DFT results

1. additional O atom in a-Ti35Al15N50, in one cell, at the most stable site, with nearby atoms Al 1.81, Ti 1.96, Ti 2.22, Ti 2.31 Å away, without zero-point energy: RPBE on rescaled r2SCAN geometries (remark: not checked against measurements; a learned potential made the glass) incorporation energy per atom at the most stable site (triplet O2 gas reference) -4.63 eV
2. additional Cl atom in a-MoN, in one cell, at the most stable site, with nearby atoms Mo 2.54, Mo 2.58, Mo 2.58, N 2.91 Å away, without zero-point energy: RPBE on rescaled r2SCAN geometries (remark: not checked against measurements; a site's energy may be too low, if the glass itself settled; a most stable site has a host atom moved to another place, and a lower one may have been missed; a learned potential made the glass) solution energy per atom at the most stable site relative to Cl2 gas -0.52 eV
3. additional O atom in a-Ta50N32O18, mean over cells, without zero-point energy: r²SCAN (remark: not checked against measurements; a learned potential made the glass) incorporation energy per atom at the most stable site (triplet O2 gas reference) -4.29 eV
4. an extra H atom in amorphous Pd80Si20, in one cell, at the most stable site, with nearby atoms Pd 1.78, Pd 1.81, Pd 1.85, Pd 1.87 Å away, without zero-point energy: RPBE on rescaled r2SCAN geometries (remark: the same calculation in r2SCAN missed its lab check on diffusion barriers; a learned potential made the glass) solution energy per atom at the most stable site relative to H2 gas -0.01 eV
5. additional F atom in a-Ta4N5, in one cell, at the most stable site, with nearby atoms Ta 2.09, Ta 2.25, Ta 2.40 Å away, without zero-point energy: RPBE on rescaled r2SCAN geometries (remark: not checked against measurements; a most stable site has a host atom moved to another place, and a lower one may have been missed; a learned potential made the glass) solution energy per atom at the most stable site relative to F2 gas -4.01 eV